DFT results

HfSiO4 in C2 by DFT (r2SCAN) => conduction-band effective mass 0.65 m0